DFT results

## w-GaN:(Zn,O) with Zn substituting 4.17% of cations and O substituting 4.17% of anions, stress-free, one quasi-random Ga46Zn2N46O2 cell, lowest unconstrained path found for polarization reversal in 48 formula units
HSE06 on r²SCAN+rVV10 geometries results
computed energy gap (at the transition state): 2.91 eV

## interstitial O in amorphous In-Ga oxide (In:Ga = 1:5), charge -2, as an oxide ion, with O bonded to Ga at 1.86 Å, Ga at 1.96 Å, Ga at 1.99 Å
r2SCAN results
remark: a learned potential made the glass
ω_max of the defect (harmonic, host fixed): 640 1/cm
net Bader charge of that oxygen atom: -1.34 e